DFT results

wurtzite-phase ZnO(10-10) carrying 3.0 terminal OH/nm², 3.0 bridging OH/nm² and 3.0 H2O/nm², reaction O-H* + MgCp2 → O-Mg(C5H5)* + CpH (first ligand exchange), surface cell area 1.34 nm² / r2SCAN+rVV10 (remark: other bonds change too) / Bader charge of the reacting H atom at the transition state: 0.46 e / Bader charge of the reacting Mg atom at the transition state: 1.74 e
monoclinic HfO2(-111) ALD starting surface with 2.3 terminal hydroxyls and 2.3 bridging hydroxyls (OH) per nm², reaction O-H* + O-Hf(OtBu)3* → (O)2Hf(OtBu)2* + tBuOH (later ligand exchange; following O-H* + Hf(OtBu)4 → O-Hf(OtBu)3* + tBuOH; the grafted Hf is bonded to two O of the surface), surface cell area 1.31 nm² / r2SCAN+rVV10 (remark: the saddle may be that of another motion) / Bader charge of the reacting H atom at the transition state: 0.61 e